{"compound": "2H-AlN", "system": "(Hf_Al + Ca_Al) complex, charge +1, spin 1/2, about C1 symmetry, nucleus: N with 4 Al at 1.85 to 1.90 Å, 2.76 Å from the atom with the most spin", "method": "HSE06", "principal ¹⁴N hyperfine value (smallest in size) [MHz]": 0.70, "principal ¹⁴N hyperfine value (middle in size) [MHz]": 0.72, "principal ¹⁴N hyperfine value (largest in size) [MHz]": 12.1, "core-polarization part of the isotropic ¹⁴N hyperfine coupling [MHz]": -3.63}